Computed values

## TiOF2 (C222_1, no. 20)
r2SCAN and r2SCAN+rVV10 results
remark: signs depend on the cell's orientation
electro-optical coefficient r52: 0.95 pm/V
electro-optical coefficient r41: -0.36 pm/V
electro-optical coefficient r63: -0.35 pm/V

## Ti6Ba2O11N2 (Cm, no. 8)
r²SCAN results
remark: signs depend on the cell's orientation
electro-optical coefficient r23: 0.89 pm/V
electro-optical coefficient r21: -0.75 pm/V
electro-optical coefficient r31: -0.49 pm/V
electro-optical coefficient r42: 0.17 pm/V